First-principles data

PET-OMat-S (machine-learned potential) gives ZrMnZn3Cu (R3m, #160) an E_form of -0.14 eV per atom.

PBEsol predicts that Pt5InBi (P4/mmm) has a density of states within about 0.4 eV of the Fermi energy of 0.401 states/eV per atom.

PBEsol predicts that the (100) surface of La4HfAs5 (I4) (9.4 Å film) has a density of states within about 0.2 eV of the Fermi energy of 0.403 states/eV per atom.

HSE06 predicts that a slab model of the (10-10) surface of Mn2Ge (about 14 Å thick) has a density of states within about 0.2 eV of the Fermi energy of 0.296 states/eV per atom, a spin polarization near the Fermi level of -11.65 % and a maximum site-projected spin moment of 4.118 μB.

r²SCAN gives a neutral iridium vacancy (VIr) in LaIrAl6 (P4/mmm, #123) (32-atom cell) an average outward relaxation of the first-neighbor shell around the defect of 0.007 Å and a greatest distance moved by any host atom of 0.093 Å.

PET-OMAD-S+D3(BJ) (machine-learned potential) predicts that CdSn2I6 (C2/m, #12) has a Hill shear modulus of 8.15 GPa, an E_VRH of 21.46 GPa and a Hill-averaged Poisson ratio of 0.318.

OFR2 gives Al substituting for Hg (site 2 of 2) in CdHg3Zn4Te8 (Pmm2) (1 in 6) a calculated widest gap in the density of states around EF of 0.431 eV and a calculated energy separation between the highest filled and lowest empty states of 0.000 eV.

HSE06 gives lithium at the gallium position (LiGa) (9-fold site) in LaPt6Ga4 (P-6m2, #187) (1 in 12) a substitution energy E_sub of 0.57 eV.

GW (G0W0@r2SCAN) gives LaScGeO5 (C2/c) a calculated widest gap in the density of states around EF of 6.266 eV and a calculated energy separation between the highest filled and lowest empty states of 6.266 eV.

r2SCAN-L predicts that SrAlO3 (Pm-3m, #221) has a volume of 11.0 Å³/atom.

HSE06 predicts that Ti2MnSe4S2 (C2/m, #12) has a calculated VBM–CBM gap of 0.00 eV.

HISS gives hexagonal perovskite rubidium cobalt trichloride (P63/mmc, #194) a total magnetic moment per atom of 0.60 μB per atom.

r²SCAN predicts that boron antimonide (P42/mnm, #136) has a volume of 19.1 Å³/atom.

AM05 predicts that Ga substituting for Cd (site 1 of 2) in MgCdTe2 (P1) (1 in 8) (remark: doubtful: it includes the strain energy of another functional's geometry) has a substitution energy E_sub of 0.71 eV.

SOGGA gives Zr substituting for Bi (site 1 of 2) in Sr2Bi2O5 (P21/m) (1 in 8) (remark: doubtful: it includes the strain energy of another functional's geometry) a substitution energy E_sub of -4.24 eV.

r²SCAN gives a neutral argon interstitial defect (Ar_i) in Cu2ZnGeS2Se2 (Fmm2, #42) (40-atom cell) a greatest distance moved by any host atom of 1.565 Å.

HSE06 gives a (110) slab of La4Pd2Sn5 (C2/m, #12) (4.3 Å film) (remark: doubtful: it includes the strain energy of another functional's geometry) a surface energy γ of 1.07 J/m^2.

PBEsol gives the (10-10) surface of WB4 (P63/mmc) (5.1 Å film) a surface energy γ of 3.00 J/m^2.

PBEsol+D3(BJ) predicts that a (100) slab of Ga5P2As2Sb (C2, #5) (4.5 Å film) (remark: doubtful: it includes the strain energy of another functional's geometry) has a surface energy γ of 1.42 J/m^2.

PBEsol predicts that copper at the iron position (CuFe) in Co2FeAl (Fm-3m, #225) (12.5% Cu) has a length of lattice vector a of 5.619 Å, an avg. dopant–NN distance (8 neighbors) of 2.474 Å and an atomic volume change ΔΩ/Ω0 of -0.406 %.

PBEsol predicts that Ti2Rh4Ni2B (I4/mmm, #139) has a B0 of 242 GPa.

PBEsol predicts that a (11-20) slab of CrMo3C2N2 (P3m1, #156) (5.6 Å film) has a surface energy γ of 3.13 J/m^2.

PBEsol predicts that a (110) slab of Ti5Rh4Pd (P4/mmm, #123) (8.2 Å film) has a work function φ of 4.23 eV.

HSE06 predicts that beta-lanthanum disulfide has a calculated lowest direct band-gap energy E_dir of 1.876 eV.

MACE-MPA-0 (machine-learned potential) gives a neutral tin antisite on the titanium site (SnTi) in Ti2CuSn (P4/mmm, #123) (32-atom cell, from the pure elements) a formation energy of 0.96 eV.

r2SCAN+D3(BJ) gives an isolated sheet of CaOCl (C2/m, #12) (2 layers) (remark: doubtful) a CBM effective mass of 0.85 m₀.

HSE06 gives tellurium at the sulfur position (TeS) (site 2 of 2) in Zn3SSe2 (P3m1, #156) (1 in 8) a calculated widest gap in the density of states around EF of 2.513 eV and a calculated energy separation between the highest filled and lowest empty states of 2.513 eV.

r²SCAN gives a (110) slab of Pt3Ni (Pmmm, #47) (4.4 Å film) a density of states within about 0.2 eV of the Fermi energy of 1.126 states/eV per atom and a maximum site-projected spin moment of 1.179 μB.

MACE-MPA-0 (machine-learned potential) gives NiAuSnSb (P3m1) a B0 of 88 GPa.

r²SCAN predicts that the (100) surface of AgZnGa (I4mm) (12.1 Å film) has a mean nearest-neighbor separation of 2.662 Å, a film thickness t from the outermost nuclear positions of 10.21 Å and a separation of the closest pair of atoms of 2.603 Å.

MS1 predicts that a neutral germanium antisite on the ruthenium site (GeRu) in Ru4Zn2GaGe (P4/mmm, #123) (32-atom cell, from the pure elements) (remark: doubtful: it includes the strain energy of another functional's geometry) has a formation energy of 0.36 eV.

sX-LDA predicts that an isolated sheet of HfZrS2Se2 (Cm, #8) (2 layers) has a calculated lowest direct band-gap energy E_dir of 1.075 eV.